DFT results

triclinic C$_{16}$H$_{16}$N$_{2}$O$_{2}$S (P$\bar{1}$, No. 2) / r2SCAN+rVV10 / 2p orbital population per C atom (occupied states): 2.7 / VBM-referenced center of mass of the occupied C 2p partial DOS: -5.12 eV / 1s orbital population per H atom (occupied states): 0.7 / VBM-referenced center of mass of the occupied H 1s partial DOS: -5.91 eV / 2p orbital population per O atom (occupied states): 4.4 / VBM-referenced center of mass of the occupied O 2p partial DOS: -4.29 eV
monoclinic Ta$_{3}$Rh$_{7}$ (C2/m, No. 12) / r2SCAN meta-GGA / 5d orbital population per Ta atom (occupied states): 3.7 / occupied Ta 5d band center relative to the Fermi level: -3.33 eV / 4d orbital population per Rh atom (occupied states): 8.2 / occupied Rh 4d band center relative to the Fermi level: -3.10 eV
trigonal BaInCrF$_{6}$ (P3m1, No. 156) / r2SCAN+U / 3d orbital population per Cr atom (occupied states): 3.9 / VBM-referenced center of mass of the occupied Cr 3d partial DOS: -3.03 eV / 2p orbital population per F atom (occupied states): 5.7 / VBM-referenced center of mass of the occupied F 2p partial DOS: -4.53 eV
C16H19ClO2S (P-1) / r2SCAN+rVV10 / 3p orbital population per S atom (occupied states): 2.7 / VBM-referenced center of mass of the occupied S 3p partial DOS: -4.87 eV / 3p orbital population per Cl atom (occupied states): 5.1 / VBM-referenced center of mass of the occupied Cl 3p partial DOS: -3.49 eV
rhombohedral Sr$_{2}$Pt$_{6}$BSb (R$\bar{3}$m, No. 166) / r2SCAN meta-GGA / 5p orbital population per Sb atom (occupied states): 3.6 / occupied Sb 5p band center relative to the Fermi level: -4.58 eV
tetragonal LiMg$_{2}$Pt$_{5}$ (I4/mmm, No. 139) / r2SCAN meta-GGA / 5d orbital population per Pt atom (occupied states): 9.2 / occupied Pt 5d band center relative to the Fermi level: -3.20 eV
tetragonal B2 C1 La1 Ni1 Rh1 (I4̄m2) / r2SCAN meta-GGA / 5d orbital population per La atom (occupied states): 1.9 / occupied La 5d band center relative to the Fermi level: -3.57 eV / 4f orbital population per La atom (occupied states): 0.2 / occupied La 4f band center relative to the Fermi level: -2.24 eV / 3d orbital population per Ni atom (occupied states): 8.8 / occupied Ni 3d band center relative to the Fermi level: -2.04 eV
trigonal Ba$_{3}$CdRe$_{2}$O$_{9}$ (P$\bar{3}$m1, No. 164) / r2SCAN meta-GGA / 5p orbital population per Ba atom (occupied states): 5.9 / VBM-referenced center of mass of the occupied Ba 5p partial DOS: -12.92 eV / 4d orbital population per Cd atom (occupied states): 9.9 / VBM-referenced center of mass of the occupied Cd 4d partial DOS: -8.69 eV / 5d orbital population per Re atom (occupied states): 4.3 / VBM-referenced center of mass of the occupied Re 5d partial DOS: -4.92 eV
orthorhombic La$_{3}$Rh$_{4}$As$_{4}$ (Immm, No. 71) / r2SCAN meta-GGA / 4s orbital population per As atom (occupied states): 1.5 / occupied As 4s band center relative to the Fermi level: -11.70 eV / 4p orbital population per As atom (occupied states): 3.5 / occupied As 4p band center relative to the Fermi level: -3.95 eV
monoclinic BiCdSe$_{2}$I (C2/m, No. 12) / r2SCAN+rVV10 / 6s orbital population per Bi atom (occupied states): 1.9 / VBM-referenced center of mass of the occupied Bi 6s partial DOS: -10.18 eV / 6p orbital population per Bi atom (occupied states): 2.3 / 4d orbital population per Cd atom (occupied states): 10 / VBM-referenced center of mass of the occupied Cd 4d partial DOS: -8.01 eV / 4p orbital population per Se atom (occupied states): 4.7
rhombohedral Sc$_{4}$Pd$_{3}$Au (R$\bar{3}$m, No. 166) / r2SCAN meta-GGA / 3d orbital population per Sc atom (occupied states): 1.8 / occupied Sc 3d band center relative to the Fermi level: -2.40 eV / 4d orbital population per Pd atom (occupied states): 9.3 / occupied Pd 4d band center relative to the Fermi level: -3.63 eV / 5d orbital population per Au atom (occupied states): 9.6 / occupied Au 5d band center relative to the Fermi level: -5.49 eV
triclinic C$_{9}$H$_{13}$NO$_{3}$ (P$\bar{1}$, No. 2) / r2SCAN+rVV10 / 2p orbital population per C atom (occupied states): 2.7 / VBM-referenced center of mass of the occupied C 2p partial DOS: -4.70 eV / 1s orbital population per H atom (occupied states): 0.7 / VBM-referenced center of mass of the occupied H 1s partial DOS: -5.02 eV / 2p orbital population per O atom (occupied states): 4.7 / VBM-referenced center of mass of the occupied O 2p partial DOS: -3.38 eV
ErPd2Si2 (I4/mmm) / r2SCAN meta-GGA / 5d orbital population per Er atom (occupied states): 2.1 / occupied Er 5d band center relative to the Fermi level: -2.78 eV / 4d orbital population per Pd atom (occupied states): 9.3 / occupied Pd 4d band center relative to the Fermi level: -4.02 eV / 3p orbital population per Si atom (occupied states): 3.0 / occupied Si 3p band center relative to the Fermi level: -3.78 eV
monoclinic Tl$_{2}$Cu$_{3}$CrF$_{12}$ (C2/m, No. 12) / r2SCAN+U / 6s orbital population per Tl atom (occupied states): 1.9 / VBM-referenced center of mass of the occupied Tl 6s partial DOS: -2.33 eV / 6p orbital population per Tl atom (occupied states): 0.3 / VBM-referenced center of mass of the occupied Tl 6p partial DOS: -3.03 eV / 3d orbital population per Cu atom (occupied states): 9.1 / VBM-referenced center of mass of the occupied Cu 3d partial DOS: -2.79 eV
monoclinic Ba$_{2}$YIn$_{2}$Bi$_{4}$ (C2/m, No. 12) / r2SCAN+rVV10 / 6s orbital population per Bi atom (occupied states): 1.7 / occupied Bi 6s band center relative to the Fermi level: -11.03 eV / 6p orbital population per Bi atom (occupied states): 3.9 / occupied Bi 6p band center relative to the Fermi level: -2.44 eV
tetragonal La$_{2}$Pd$_{3}$AuAl$_{4}$ (P$\bar{4}$m2, No. 115) / r2SCAN meta-GGA / 5d orbital population per La atom (occupied states): 2.1 / occupied La 5d band center relative to the Fermi level: -2.27 eV / 4f orbital population per La atom (occupied states): 0.1 / occupied La 4f band center relative to the Fermi level: -1.87 eV / 4d orbital population per Pd atom (occupied states): 9.3 / occupied Pd 4d band center relative to the Fermi level: -3.56 eV
monoclinic BiSnO$_{2}$F (P2$_{1}$/m, No. 11) / r2SCAN meta-GGA / 5p orbital population per Sn atom (occupied states): 1.3 / VBM-referenced center of mass of the occupied Sn 5p partial DOS: -2.84 eV / 2p orbital population per O atom (occupied states): 5.0 / VBM-referenced center of mass of the occupied O 2p partial DOS: -3.86 eV / 2p orbital population per F atom (occupied states): 5.6 / VBM-referenced center of mass of the occupied F 2p partial DOS: -4.56 eV
rhombohedral YMg$_{2}$Ag$_{4}$Zn (R$\bar{3}$m, No. 166) / r2SCAN meta-GGA / 4d orbital population per Y atom (occupied states): 2.3 / occupied Y 4d band center relative to the Fermi level: -1.79 eV / 4d orbital population per Ag atom (occupied states): 9.8 / occupied Ag 4d band center relative to the Fermi level: -5.28 eV / 3d orbital population per Zn atom (occupied states): 10 / occupied Zn 3d band center relative to the Fermi level: -7.62 eV
monoclinic Cu$_{3}$Ti$_{2}$Nb$_{2}$O$_{12}$ (C2/m, No. 12) / r2SCAN+U / 2p orbital population per O atom (occupied states): 5.0 / VBM-referenced center of mass of the occupied O 2p partial DOS: -2.81 eV
sulvanite (Cu$_{3}$VS$_{4}$) / r2SCAN meta-GGA / 3d orbital population per Cu atom (occupied states): 9.6 / VBM-referenced center of mass of the occupied Cu 3d partial DOS: -2.52 eV / 3d orbital population per V atom (occupied states): 3.9 / VBM-referenced center of mass of the occupied V 3d partial DOS: -3.07 eV / 3p orbital population per S atom (occupied states): 4.7 / VBM-referenced center of mass of the occupied S 3p partial DOS: -3.84 eV
hexagonal Ta$_{6}$NiGa$_{2}$ (P$\bar{6}$2m, No. 189) / r2SCAN meta-GGA / 4p orbital population per Ga atom (occupied states): 2.5 / occupied Ga 4p band center relative to the Fermi level: -3.02 eV
Sc4PdPt2Au (R-3m) / r2SCAN meta-GGA / 5d orbital population per Au atom (occupied states): 9.6 / occupied Au 5d band center relative to the Fermi level: -5.44 eV
LaY2Sn (P4/mmm) / r2SCAN meta-GGA / 5s orbital population per Sn atom (occupied states): 1.3 / occupied Sn 5s band center relative to the Fermi level: -7.46 eV / 5p orbital population per Sn atom (occupied states): 3.1 / occupied Sn 5p band center relative to the Fermi level: -2.24 eV
Ag2Sn2Bi (P4/mbm) / r2SCAN meta-GGA / 6s orbital population per Bi atom (occupied states): 1.9 / occupied Bi 6s band center relative to the Fermi level: -10.86 eV / 6p orbital population per Bi atom (occupied states): 3.1 / occupied Bi 6p band center relative to the Fermi level: -2.90 eV